Calculated properties

Within r2SCANh, LuMoO4 (P-1, triclinic) is found to have a calculated least direct gap of 1.84 eV, a calculated band gap with spin-orbit coupling of 1.76 eV, a density of 7.44 g/cm³ and an energy above competing phases of 77 meV/atom.
Within r2SCAN, for the best-conducting or the mean polarisation, Ta3Se (P4/nmm) (wavelength: 633, thickness: 10) (remark: above a zero of ε1 at 2.45 eV that is too damped to count) is found to have an energy of the lowest plasmon for the best-conducting or the mean polarisation of 22.03 eV.
Within DFT-r2SCAN, Cr3AlC2 (P-6m2) (no spin) is found to have a formation energy of 0.07 eV per atom.
Within DFT-r2SCAN, AgZn2InTe4 (I-4, tetragonal) is found to have a bulk modulus of 46 GPa.
Within r2SCAN+U, Li4CoF7 (P1, triclinic) is found to have a calculated band gap of 2.75 eV.
Within DFT-r2SCAN, Sc6Te2S (P21/c, monoclinic) is found to have a formation energy of -1.03 eV per atom.
Within r2SCAN+rVV10, CuSbTe2 (Pnma, orthorhombic) is found to have a formation energy of -0.08 eV per atom.
Within r2SCAN+rVV10, sulvanite-type Cu3VSe4 is found to have a calculated least direct gap of 1.36 eV.